DFT results

Within rev-vdW-DF2//r2SCAN+rVV10, the reaction O-AlEt2* + H2 → O-AlHEt* + C2H6 (co-reactant's ligand exchange; following O-H* + AlEt3 → O-AlEt2* + C2H6; the grafted Al is bonded to one O and one OH of the surface) on (101) surface of α-cristobalite SiO2 with 4.9 Q³ silanols per nm² (computational cell spanning 1.63 nm^2) (remark: not checked against measurements) is found to have an E_ads before reaction (negative = bound) of -0.08 eV, a net energy change from isolated reactants to isolated products of -0.22 eV, an energy of reaction ΔE_r at the most favourable site studied (reactants and products both separated) of -0.39 eV and a reaction energy ΔE_r before product desorption, referenced to the separated reactants of 0.14 eV.